Calculated properties

Within r2SCAN, Seᵢ⁰ in Pt₃TeS₂Se₃ [No. 156] (vs. pure elements, 36 atoms/cell) (remark: doubtful: it includes the strain energy of another functional's geometry) is found to have a ΔEf of 2.20 eV. Within r2SCAN, the (110) face of CdSnHg₂Se₄ [No. 31] (thickness t = 11.4 Å) is found to have an electron affinity χ of 3.84 eV. Within SevenNet-0 (machine-learned potential), the (100) face of BaCoSi₂ [No. 59] (thickness t = 7.7 Å) is found to have a surface energy σ of 0.70 J/m2. Within MACE-MPA-0 (machine-learned potential), Ca2NiCu [R3m] is found to have a modulus of rigidity (Hill average) of 12.27 GPa, a Young's modulus E in the Hill approximation of 31.51 GPa, a C11 of 64.97 GPa, a C12 of 27.53 GPa, a C13 of 8.71 GPa and a C33 of 27.15 GPa. Pb_Ga (next to 2 N) in Ga₃NAs₂ [No. 20] (on 1 of 12 sublattice sites) was studied in PET-OMat-S (machine-learned potential), where its energy of substitution equals 1.75 eV. Within HSE12s, the (001) face of Ti₅CN₄ [No. 139] (thickness t = 10.6 Å) is found to have a workfunction of 2.49 eV. Within HSE06, the (112̄0) face of ordered Ga₀.₅Al₀.₅P [No. 166] (thickness t = 3.8 Å) is found to have a surface energy σ of 0.81 J/m2. Within BLYP, Vac_In⁰ (site 2 of 4) in ordered In₀.₈₇₅Ga₀.₁₂₅P₀.₅As₀.₅ [No. 25] (vs. pure elements, 32 atoms/cell) (remark: doubtful: it includes the strain energy of another functional's geometry) is found to have a ΔEf of 2.29 eV. Sc_V⁰ in ScVCr₂O₆ [No. 146] (40-atom supercell) was studied in r2SCAN+rVV10, where its total magnetization of the cell equals 18 μB and its largest on-site spin moment equals 2.530 μB. VRu₃Te₆ [No. 148] was studied in HSE06, where its E_form equals -0.39 eV atom⁻¹. Within PET-OMat-S (machine-learned potential), the (112̄0) face of Nb₂SC MAX phase (thickness t = 4.9 Å) is found to have a surface energy σ of 1.81 J/m2. The (010) face of TiNb₂Mo₃ [No. 35] (thickness t = 9.0 Å) was studied in PBEsol, where its calculated band gap equals 0.00 eV. Within r2SCAN+rVV10, the (112̄0) face of MoZnInF₆ [No. 149] (thickness t = 5.5 Å) is found to have a magnetic moment of 0.33 μ_B/atom. The (101̄0) face of Tl₂ZrF₆ [No. 164] (thickness t = 5.3 Å) was studied in PBEsol, where its ionization potential (IP) equals 7.32 eV. Within r2SCAN, a neutral S vacancy (site 4 of 4) in KLaGeS4 [P21] (28-atom cell) is found to have a calculated largest energy gap near the Fermi level of 2.520 eV and a calculated E_gap (HOMO-LUMO) of 2.520 eV. Experiment gives undoped KLaGeS4 (monoclinic, P21) a band gap of 3.4 eV. Within r2SCAN, Ti₃InN [No. 12] is found to have a cell length a of 9.873 Å, a lattice parameter b of 4.148 Å, a unit-cell edge length c of 8.098 Å, a mass density of 6.029 g/cm³, a nearest-neighbor distance averaged over all atoms of 2.229 Å and a lattice angle β of the conventional cell of 115.2 °. As measured, Ti3InN (cubic, Pm-3m) has a density of 6.15 g/cm³ (X-ray density). Within r2SCAN, Cu₄ZnCoPb₂Se₈ [No. 38] (remark: doubtful: it includes the strain energy of another functional's geometry) is found to have an E_form of -0.35 eV atom⁻¹. Within PBEsol, Ge_Ga (site 2 of 2) in Ga₄Al₃Sb₇ [No. 146] (on 1 of 8 sublattice sites) is found to have an energy of substitution of 1.06 eV. The (101) face of anatase TiO₂ [No. 141] (thickness t = 14.0 Å) was studied in SevenNet-l3i5+D3(BJ) (machine-learned potential), where its surface energy σ equals 0.81 J/m2. In the lab, TiO2 (anatase, I41/amd) shows a mean surface energy of 0.74 J/m² (anhydrous surface). Cd_In (next to 4 Ag, 2 Au and 3 In) in Au₃Ag₄In₅ [No. 8] (on 1 of 15 sublattice sites) was studied in SevenNet-0 (machine-learned potential), where its energy of substitution equals -0.01 eV. Within MGGAC, S_N in Ti₄WC₄N [No. 166] (on 1 of 4 sublattice sites) is found to have a DOS within ~0.4 eV of EF of 0.330 states/eV per atom. A 2D sheet of SiS [No. 36] (4 ML) was studied in HSE06+D3, where its cleavage energy equals 0.19 J/m2. Within r2SCAN, Ti_Zr in Zr₂PdSb₃ [No. 115] (Ti doping level: 12.5%) is found to have a cell length a of 3.937 Å, a unit-cell edge length c of 8.622 Å, a ⟨dNN⟩ (dopant site, 9-fold coordination) of 2.937 Å and a relative change in volume per atom of -1.214 %. The (100) surface of Ni7As2Te [I4/mmm] (7.6 Å film) was studied in r2SCAN, where its calculated band gap equals 0.00 eV. The (101̄0) face of AuAg₂In [No. 164] (thickness t = 13.1 Å) was studied in r2SCAN, where its workfunction equals 4.26 eV. Mg_Al in ordered Sc₀.₅In₀.₂₅Al₀.₂₅N [No. 65] (on 1 of 6 sublattice sites) was studied in r2SCAN, where its calculated largest energy gap near the Fermi level equals 1.361 eV and its calculated E_gap (HOMO-LUMO) equals 0.000 eV. Within HISS, Vac_O⁰ in ScCu₆O₈ [No. 225] (30-atom supercell) is found to have a DOS within ~0.4 eV of EF of 0.296 states/eV per atom. TaFe4Al3 [P4/mmm] was studied in PBEsol, where its E_form equals -0.36 eV atom⁻¹. CaCr2O6 [C2/m] was studied in PBEsol, where its volume equals 14.2 Å³ per atom. Within PBEsol, the (111) surface of L12 TaRh3 [Pm-3m] (13.3 Å film) is found to have a surface energy σ of 2.76 J/m2. The (100) face of Mg₂V₃O₈ [No. 12] (thickness t = 4.9 Å) was studied in r2SCAN, where its surface energy σ equals 1.19 J/m2. Within SevenNet-0 (machine-learned potential), Vac_Ga⁰ in Sc₄RhZnGa₂ [No. 166] (vs. pure elements, 32 atoms/cell) is found to have a ΔEf of 1.60 eV.